Formula  Symmetry  System  Method  EA [eV]
trigonal ordered Cd0.5Zn0.5Se0.5Te0.5 (11-20)  P3m1, #156  6.4 Å slab  PBEsol  3.75
rhombohedral Ba2PCl (11-20)  R-3m, #166  6.9 Å slab  r2SCAN  2.05